| compound | symmetry | case | functional | DOS within ~0.4 eV of E$_F$ [states/eV per atom] |
|---|---|---|---|---|
| Ba$_2$Ni$_2$As$_2$N | P-1 | - | PBEsol | 0.605 |
| Ca-Au-Cd compound CaAu$_4$Cd$_2$ | I4/mmm | $\mathrm{Ni_{Au}}$ defect, site fraction 1/16 | r2SCAN | 0.310 |